DFT results

[r²SCAN] La3Lu2Ga3O12 in Ia-3d, (211) surface (remark: may be polar): surface energy = 1.6 J/m^2
[r²SCAN] ZrNiSn half-Heusler(2 1 0) surface, spin polarization neglected: surface energy = 2.1 J/m^2